Calculated properties

r²SCAN + transition-state theory gives H_i defect in amorphous In-Ti oxide, cation ratio In:Ti = 5:1 (realization no. 4 of the 155-atom cell) (remark: a learned potential made the glass; the activation energy is too high, to judge by measurements on In-Ga-Zn oxides) an activation energy of the defect's diffusivity (charge +1, 100 to 400 °C) of 0.98 eV and a log10 of the diffusivity's Arrhenius prefactor in cm²/s (charge +1, 100 to 400 °C) of -1.9.
HSE06 + transition-state theory with r²SCAN prefactors gives interstitial H in amorphous In-Sn-Zn oxide (In:Sn:Zn = 1:1:1) (mean over samples) (remark: a learned potential made the glass; the activation energy is too high, to judge by measurements on In-Ga-Zn oxides) an activation energy of the defect's diffusivity (charge +1, 100 to 400 °C) of 1.30 eV.